{"formula": "Ir2BiAsS2", "sg": "P2_1, no. 4", "xc": "PET-OMAD-S (machine-learned potential)", "polycrystalline transverse sound velocity [km s⁻¹]": 2.743, "elastic Debye temperature θD [K]": 348.3}